Calculated properties

monoclinic CoPt2Ni [P2/m, monoclinic], under biaxial strain of -1.2% in the (001) plane; SevenNet-l3i5 (machine-learned potential); E_strained − E_unstrained: 5.497 meV per atom; average in-plane normal stress (+ tensile, − compressive): -5.616 GPa
orthorhombic Al3BP3As [Pmm2, orthorhombic], under biaxial strain of +0.75% in the (001) plane; mBEEF; E_strained − E_unstrained: 1.035 meV per atom; average in-plane normal stress (+ tensile, − compressive): 1.239 GPa
tetragonal AgIn2PSe2 [I-4m2, tetragonal], under biaxial strain of +0.5% in the (001) plane; GGA-PBEsol; E_strained − E_unstrained: 0.233 meV per atom; average in-plane normal stress (+ tensile, − compressive): 0.279 GPa
InGa3As2Sb2 [R3m], -3% biaxial strain in the (11-20) plane; r²SCAN; E_strained − E_unstrained: 18.62 meV per atom; average in-plane normal stress (+ tensile, − compressive): -3.735 GPa
h-BN [P6_3/mmc, hexagonal], uniaxial strain ∥ [11-20]: +1%, transverse dimensions constant; rev-vdW-DF2; E_strained − E_unstrained: 2.337 meV per atom; stress along the uniaxial loading direction (positive for tension): 8.637 GPa
cubic Zn4OTe3 [P-43m, cubic], under biaxial strain of +3% in the (001) plane; optB88-vdW; E_strained − E_unstrained: 7.519 meV per atom; average in-plane normal stress (+ tensile, − compressive): 1.515 GPa
tetragonal InO [I4/mmm, tetragonal], under biaxial strain of -1% in the (001) plane; GGA-PBEsol; E_strained − E_unstrained: 2.156 meV per atom; average in-plane normal stress (+ tensile, − compressive): -1.820 GPa
Ag2ZnSiSSe3 [Cm], -2.4% biaxial strain in the (100) plane; r²SCAN; E_strained − E_unstrained: 7.694 meV per atom; average in-plane normal stress (+ tensile, − compressive): -2.151 GPa
beta-cristobalite SiO2 [I-42d, tetragonal], (110) biaxial strain, ε∥ = +4.5%, ε⊥ = 0; GGA-PBEsol; E_strained − E_unstrained: 15.52 meV per atom; average in-plane normal stress (+ tensile, − compressive): 3.476 GPa
wurtzite InN [P6_3mc, hexagonal], +3% [1-100] uniaxial strain; MS2; E_strained − E_unstrained: 6.756 meV per atom; stress along the uniaxial loading direction (positive for tension): 4.758 GPa
chalcopyrite CuGaSe2 [I-42d, tetragonal], +1.6% [100] uniaxial strain; r2SCAN+D3(BJ)-ATM; E_strained − E_unstrained: 0.963 meV per atom; stress along the uniaxial loading direction (positive for tension): 0.908 GPa
LN-type ZnTiO3, +0.8% [1-100] uniaxial strain; GGA-PBEsol; E_strained − E_unstrained: 0.438 meV per atom; stress along the uniaxial loading direction (positive for tension): 1.711 GPa
Ba2YAg5S6 [C2/m], +1% biaxial strain in the (010) plane; PET-MAD-S 1.6 (machine-learned potential); E_strained − E_unstrained: 1.502 meV per atom; average in-plane normal stress (+ tensile, − compressive): 1.014 GPa
rhombohedral MgHg6Te7 [R3m, rhombohedral], +1.6% [0001] uniaxial strain; GGA-PBEsol; E_strained − E_unstrained: 1.386 meV per atom; stress along the uniaxial loading direction (positive for tension): 0.819 GPa
orthorhombic MgVO3 [Cmcm, orthorhombic], uniaxial strain ∥ [001]: -3%, transverse dimensions constant; PET-OMat-S+D3(BJ) (machine-learned potential); E_strained − E_unstrained: 9.611 meV per atom; stress along the uniaxial loading direction (positive for tension): -7.346 GPa
Ti3InN [Pm-3m], +4.5% uniaxial strain along [001], other dimensions held; SG4; E_strained − E_unstrained: 12.60 meV per atom; stress along the uniaxial loading direction (positive for tension): 6.930 GPa
TaNO [I41md], -0.75% biaxial strain in the (001) plane; r²SCAN; E_strained − E_unstrained: 1.727 meV per atom; average in-plane normal stress (+ tensile, − compressive): -2.806 GPa
BaCa2SeO6 [R-3], -1% biaxial strain in the (0001) plane; GGA-PBEsol; E_strained − E_unstrained: 2.402 meV per atom; average in-plane normal stress (+ tensile, − compressive): -2.470 GPa
Föppl-structure LiO, -1.5% [11-20] uniaxial strain; WC; E_strained − E_unstrained: 0.843 meV per atom; stress along the uniaxial loading direction (positive for tension): -2.277 GPa
SrCaNI [P-3m1], -1.5% biaxial strain in the (0001) plane; r²SCAN; E_strained − E_unstrained: 4.440 meV per atom; average in-plane normal stress (+ tensile, − compressive): -1.956 GPa
orthorhombic TaNbMo8 [Cmmm, orthorhombic], (001) biaxial strain, ε∥ = +2%, ε⊥ = 0; BEEF-vdW; E_strained − E_unstrained: 19.36 meV per atom; average in-plane normal stress (+ tensile, − compressive): 9.685 GPa
monoclinic Cd2Ge2AsP3 [C2, monoclinic], +1% [100] uniaxial strain; r²SCAN; E_strained − E_unstrained: 0.565 meV per atom; stress along the uniaxial loading direction (positive for tension): 0.788 GPa
chalcopyrite MgSiAs2 [I-42d, tetragonal], (100) biaxial strain, ε∥ = +1.6%, ε⊥ = 0; r²SCAN; E_strained − E_unstrained: 5.232 meV per atom; average in-plane normal stress (+ tensile, − compressive): 2.196 GPa
trigonal GaAlAs2 [P3m1, trigonal], under biaxial strain of +1.5% in the (0001) plane; r²SCAN; E_strained − E_unstrained: 5.332 meV per atom; average in-plane normal stress (+ tensile, − compressive): 2.488 GPa